Calculated properties

PBEsol ΔSCF on r²SCAN+rVV10 geometries predicts that a Ru atom (bonded to 7 C, and to 2 Al of the surface) of intact adsorbed tricarbonyl(1,3-cyclohexadiene)ruthenium on pristine RuAl (110) facet (coverage 1.00 per nm²) (remark: its lab check passed, but had no case like this; less sure for a transition metal in a compound) has a Ru 3d5/2 chemical shift referenced to the substrate's own Ru 3d5/2 line of 1.54 eV.